| Compound | Symmetry | Theory | Remark | Maximum zone-center phonon frequency (no LO-TO splitting) [cm-1] |
|---|---|---|---|---|
| AlNb3 | Fm-3m | PET-MAD-S 1.6 (machine-learned potential) | without LO-TO splitting | 298 |
| FeCdBaH6 | F-43m | PBEsol | without LO-TO splitting | 1703 |